Calculated properties

crystal & symmetry & theory & remark & result \\
\hline
tetragonal Y$_2$TiNi$_3$Ge$_4$ & P$\bar{4}$m2, #115 & DFT-r2SCAN & - & intensity reflection coefficient at 450 nm 45 %; intensity reflection coefficient at 550 nm 44 %; intensity reflection coefficient at 633 nm 52 %; intensity reflection coefficient at 650 nm 52 % \\
tetragonal Sr$_2$Pd$_3$PtAl$_4$ & P$\bar{4}$m2, #115 & DFT-r2SCAN & metallic, and in good metals electrons carry most of the heat & K/G 3.82; longitudinal sound velocity 4.25 km s⁻¹; transverse sound velocity 1.87 km s⁻¹; Debye velocity 2.11 km s⁻¹; T$_{Debye}$ 232 K; glass limit of κ$_{lat}$ 0.60 W/(m·K) \\
monoclinic RbLuGeS$_3$ & P2$_1$/m, #11 & DFT-HSE06 & - & calculated E$_g$^dir 1.85 eV; calculated band-gap energy (incl. SOC) 1.75 eV \\
RbKAgSb & P21/m & r2SCAN+rVV10 & - & heat of formation -0.47 eV/atom \\
cubic Rb$_2$CeTeO$_6$ & Fm$\bar{3}$m, #225 & DFT-r2SCAN & - & heat of formation -2.20 eV/atom \\
RbMn2PuBr8 & P-3 & r2SCAN+U+rVV10 & - & E_above_hull 97 meV per atom; calculated density 4.45 g/cm3; spin-orbit-corrected formation energy per atom -1.517 eV/atom \\
CsAu2PSe4 & I222 & r2SCAN+rVV10 & - & hole effective mass along the b axis 0.46 m_e; m$_h$* along c 0.57 m_e; a-axis hole mass m$_h$,a 2.1 m_e \\
Ca2Pd3AuGa4 & P-4m2 & DFT-r2SCAN & - & intensity reflection coefficient at 450 nm 65 %; intensity reflection coefficient at 550 nm 74 %; intensity reflection coefficient at 633 nm 76 %; intensity reflection coefficient at 650 nm 76 % \\